We ran PBE0-D3(BJ) on the gas-phase reaction Te(CF3)2 → Te(CF3) + CF3 and found that its r(Te-C), leaving ligand, reactant geometry is 2.179 Å, its total bond order to the leaving ligand (Wiberg-Mayer analysis) is 0.90, its k$_{rel}$ (relaxed force constant) of the bond undergoing dissociation is 200 N/m, its sum of Bader atomic charges over the leaving ligand in the reactant is -0.29 e and its D$_{e}$ to unrelaxed fragments is 240 kJ/mol.

When the gas-phase reaction TeMe(iBu) → TeMe + iBu is calculated with PBE0-D3(BJ), the r(Te-C), leaving ligand, reactant geometry is 2.156 Å, the total bond order to the leaving ligand (Wiberg-Mayer analysis) is 0.97, the k$_{rel}$ (relaxed force constant) of the bond undergoing dissociation is 201 N/m, the sum of Bader atomic charges over the leaving ligand in the reactant is -0.19 e and the D$_{e}$ to unrelaxed fragments is 280 kJ/mol.